Sb2S2Se (Pnnm) | mBEEF (remark: doubtful: it includes the strain energy of another functional's geometry) | energy of formation: -0.15 eV/atom
intermetallic BaCdPb (P63/mmc) | r2SCAN meta-GGA | energy of formation: -0.61 eV/atom
intermetallic Pd5Zn2Cu (I4/mmm) | vdW-DF-cx (remark: doubtful) | density of states within about 0.2 eV of the Fermi level: 0.344 states/eV per atom
TiVW2N4 (titanium vanadium tungsten nitride) (Pmm2) | r2SCAN meta-GGA | density of states within about 0.2 eV of the Fermi level: 0.318 states/eV per atom
Al5P2As3 (I-4m2), 6 GPa | HSE06 hybrid DFT | calculated band gap: 2.00 eV
Cd2Zn3S3Te2 (Cm) | Stillinger-Weber (force field) | shear modulus (Hill average): 31.35 GPa | Young's modulus (Hill average): 82.64 GPa | Poisson's ratio (Hill average): 0.318 | longitudinal speed of sound in a polycrystal: 4.781 km/s | transverse speed of sound in a polycrystal: 2.471 km/s | elastic Debye temperature: 281.8 K
NaGeCl3 (R3c) | r2SCAN+D3(BJ)-ATM | lowest optical phonon at the zone centre (negative if imaginary): 35.54 cm⁻¹ | mean electronic relative permittivity: 2.864 | long-wavelength refractive index (mean over directions): 1.692 | birefringence (extraordinary less ordinary index): -0.025
Ti2S3Se (Pm) | TPSS (remark: doubtful: it includes the strain energy of another functional's geometry) | energy of formation: -1.29 eV/atom